Calculated properties

1. gas-phase ion-pair formation e⁻ + NbO(OMe) → NbO⁺ + OCH3⁻ + e⁻: CCSD(T)//ωB97X-D3(BJ) (remark: not checked against measurements; some of this molecule's thresholds have a large triples correction) reaction threshold energy from thermochemistry at 0 K 9.88 eV
2. gas-phase dissociative ionization e⁻ + Zn(OH)(acac) → Zn(acac)⁺ + OH + 2 e⁻, acac: acetylacetonato: r2SCAN-D4//ωB97X-D3(BJ) (remark: not checked against measurements) reaction threshold energy from thermochemistry at 0 K 10.99 eV
3. gas-phase dissociative ionization e⁻ + GeCl(OMe) → Ge(OMe)⁺ + Cl + 2 e⁻: B2GP-PLYP-D3(BJ)//ωB97X-D3(BJ) (remark: not checked against measurements) reaction threshold energy from thermochemistry at 0 K 10.68 eV
4. the gas-phase dissociative ionization e⁻ + BCl3(OMe2) → BCl3 + Me2O⁺ + 2 e⁻: r2SCAN-D4//ωB97X-D3(BJ) (remark: not checked against measurements) reaction threshold energy from thermochemistry at 0 K 9.93 eV
5. dissociative electron ionisation of isolated Ti(SiH3)4 (products: Ti(SiH3)3, SiH3⁺, 2 e⁻): B2GP-PLYP-D3(BJ)//ωB97X-D3(BJ) (remark: not checked against measurements) reaction threshold energy from thermochemistry at 0 K 9.97 eV
6. reaction Si2H5(NiPr2)(g) + e⁻ → NiPr2⁻(g) + Si2H5(g), parent molecule: (diisopropylamino)disilane: ωB97M-V//ωB97X-D3(BJ) (remark: not checked against measurements) reaction threshold energy from thermochemistry at 0 K 2.94 eV
7. dissociative electron attachment to gas-phase BeO yielding O⁻ and Be: PBE0-D3(BJ)//ωB97X-D3(BJ) (remark: not checked against measurements) reaction threshold energy from thermochemistry at 0 K 3.03 eV
8. electron-attachment-induced fragmentation of vapor-phase SnOCl2 into SnCl2⁻ and neutral O: PBE0-D3(BJ)//ωB97X-D3(BJ) (remark: not checked against measurements) reaction threshold energy from thermochemistry at 0 K 0.56 eV
9. electron-attachment-induced fragmentation of vapor-phase NbCl5(OH2) into NbCl4(OH2)⁻ and neutral Cl: PBE0-D3(BJ)//ωB97X-D3(BJ) (remark: not checked against measurements) reaction threshold energy from thermochemistry at 0 K 0.49 eV
10. loss of Cl⁻ from InCl(NH2)2 on gas-phase electron attachment to leave neutral In(NH2)2: B2GP-PLYP-D3(BJ)//ωB97X-D3(BJ) (remark: not checked against measurements) reaction threshold energy from thermochemistry at 0 K 0.49 eV
11. electron-attachment-induced fragmentation of vapor-phase TaOBr2 into TaOBr⁻ and neutral Br: CCSD(T)//ωB97X-D3(BJ) (remark: not checked against measurements; includes a large, rough spin-orbit shift) reaction threshold energy from thermochemistry at 0 K 2.58 eV
12. gas-phase electron-impact dissociative ionization NbBr2 + e⁻ → Br⁺ + NbBr + 2e⁻: B2GP-PLYP-D3(BJ)//ωB97X-D3(BJ) (remark: not checked against measurements) reaction threshold energy from thermochemistry at 0 K 16.13 eV